Calculated properties

[DFT (LDA)] hexagonal TaMoS2Se2 (space group P-6m2, No. 187), As incorporated on the S sublattice, substituted fraction x = 1/8 (remark: doubtful: it includes the strain energy of another functional's geometry): substitutional energy = 1.93 eV
[r2SCAN+rVV10] orthorhombic Sn2S3Se (space group Imm2, No. 44), N incorporated on the S sublattice (site 3 of 3), substituted fraction x = 1/12 (remark: doubtful: it includes the strain energy of another functional's geometry): substitutional energy = 2.74 eV
[PET-OMAD-S+D3(BJ) (machine-learned potential)] rhombohedral In2GaAlAs4 (space group R3m, No. 160), Hg incorporated on the Ga sublattice, substituted fraction x = 1/4: substitutional energy = 1.12 eV
[DFT (LDA)] orthorhombic CdSn5O6 (space group Pmm2, No. 25), N incorporated on the O sublattice (site 1 of 4), substituted fraction x = 1/12 (remark: doubtful: it includes the strain energy of another functional's geometry): substitutional energy = 3.49 eV
[RPBE+D3] trigonal In2AlP2As (space group P3m1, No. 156), Ge incorporated on the P sublattice (next to 3 Al and 1 In), substituted fraction x = 1/8 (remark: doubtful: it includes the strain energy of another functional's geometry): substitutional energy = 1.56 eV
[DFT-PBE] tetragonal silicon dioxide (SiO2) (space group I-4, No. 82), Ge incorporated on the Si sublattice, substituted fraction x = 1/12: substitutional energy = 3.72 eV
[PBE+D3(BJ)] monoclinic MgSnO2 (space group Pm, No. 6), In incorporated on the Mg sublattice (site 2 of 3), substituted fraction x = 1/6: substitutional energy = 3.54 eV
[DFT-PBE] rhombohedral NaLiNb2O6 (space group R3, No. 146), Ru incorporated on the Nb sublattice (site 2 of 2), substituted fraction x = 1/8: substitutional energy = 6.98 eV